Computed values

With GGA-PBEsol, we obtain for tetragonal ordered Hf0.75Zr0.25O2 in I-42m a ΔE_f of -3.62 eV per atom.

Calculations on tetragonal Cs2FeCl4 in I4/mmm with GGA-PBE (remark: doubtful: it includes the strain energy of another functional's geometry) yield a ΔE_f of -1.45 eV per atom.

With GGA-PBE, we obtain for monoclinic Ag3Cu3Sn2 in Pm (remark: doubtful: it includes the strain energy of another functional's geometry) a ΔE_f of 0.07 eV per atom.

With GGA-PBEsol, we obtain for orthorhombic ordered Ta0.5Nb0.5N in Imm2 a ΔE_f of -1.31 eV per atom.

Calculations on trigonal NbSi2CGe2 in P3m1 with PW91 (remark: doubtful: it includes the strain energy of another functional's geometry) yield a ΔE_f of 0.26 eV per atom.

With GGA-PBE, we obtain for tetragonal Li2BC2 in I4/mmm a ΔE_f of 0.68 eV per atom.

Calculations on orthorhombic TaVN2 in Imm2 with AM05 (remark: doubtful: it includes the strain energy of another functional's geometry) yield a ΔE_f of -1.25 eV per atom.

With r²SCAN, we obtain for trigonal PtCu2 in P-3m1 a ΔE_f of -0.12 eV per atom.

With PET-OMat-S (machine-learned potential), we obtain for cubic LiIn in Fd-3m a ΔE_f of -0.26 eV per atom.

Calculations on trigonal Ga4N3As in P3m1 with PW91 (remark: doubtful: it includes the strain energy of another functional's geometry) yield a ΔE_f of -0.16 eV per atom.

With MS2, we obtain for hexagonal NiAuCu2In2 in P-6m2 (remark: doubtful: it includes the strain energy of another functional's geometry) a ΔE_f of 0.04 eV per atom.

Calculations on trigonal Nb2CN in P3m1 with PET-OMat-S (machine-learned potential) yield a ΔE_f of -0.78 eV per atom.

With optB88-vdW, we obtain for orthorhombic AlB5N6 in Amm2 a ΔE_f of -1.19 eV per atom.

With PBE+D3(BJ), we obtain for HfSe2 in Fm-3m a ΔE_f of -0.96 eV per atom.

With AM05, we obtain for Nb3WSi2 in C2 a ΔE_f of -0.54 eV per atom.

Calculations on cubic CdAgZn2 in Fm-3m with MACE-MPA-0 (machine-learned potential) yield a ΔE_f of 0.04 eV per atom.

With optB88-vdW, we obtain for Hf4Se5Te3 in Cm (Cm order with 50% unlike pairs) (remark: doubtful: it includes the strain energy of another functional's geometry) a ΔE_f of -1.25 eV per atom.

Calculations on tetragonal La2CH2 in I-4m2 with vdW-DF-cx yield a ΔE_f of -0.09 eV per atom.

With WC, we obtain for tetragonal InSe in I4/mcm a ΔE_f of -0.46 eV per atom. Measurements on InSe (rhombohedral, R3m) find a formation enthalpy of -118 kJ/mol (298 K).

With GGA-PBE, we obtain for monoclinic HfNbIr2O8 in C2/m a ΔE_f of -1.92 eV per atom.

With MACE-MPA-0+D3(BJ) (machine-learned potential), we obtain for rhombohedral ZnZrO3 in R3c a ΔE_f of -2.70 eV per atom.

Calculations on monoclinic In2Te3 in C2/m with rev-vdW-DF2 (remark: doubtful: it includes the strain energy of another functional's geometry) yield a ΔE_f of -0.20 eV per atom. In the lab, In2Te3 (F-43m) shows a formation enthalpy of -47 kcal/mol (298 K).

With WC, we obtain for tetragonal YAlAs2 in P4/mmm a ΔE_f of -0.75 eV per atom.

Calculations on Nb2SnC MAX phase with AM05 (remark: doubtful: it includes the strain energy of another functional's geometry) yield a ΔE_f of -0.54 eV per atom.

With GGA-PBEsol, we obtain for tetragonal BaPbTi2O6 in P4/mmm a ΔE_f of -2.83 eV per atom.

With GGA-PBEsol, we obtain for tetragonal CuBiTe2 in P-4m2 a ΔE_f of 0.01 eV per atom. Measurements on CuBiTe2 (phase not stated) find a formation enthalpy of -61.3 kJ/mol (298 K, EMF).

With PBE+D3(BJ), we obtain for triclinic ZrPtS4 in P-1 a ΔE_f of -1.01 eV per atom.

With LDA, we obtain for tetragonal MoTiN2 in P4/mmm a ΔE_f of -1.36 eV per atom.

Calculations on Ti3C2Sn MAX phase in P6_3/mmc with GGA-PBE (remark: doubtful: it includes the strain energy of another functional's geometry) yield a ΔE_f of -0.82 eV per atom.

Calculations on cubic ordered Sn0.625Si0.375 in P-43m with GGA-PBEsol yield a ΔE_f of 0.13 eV per atom.

Calculations on cubic Sc3LaN in Pm-3m with revTPSS (remark: doubtful: it includes the strain energy of another functional's geometry) yield a ΔE_f of -0.48 eV per atom.

Calculations on kappa-Fe3AlC in Pm-3m with LDA (remark: doubtful: it includes the strain energy of another functional's geometry) yield a ΔE_f of -0.29 eV per atom.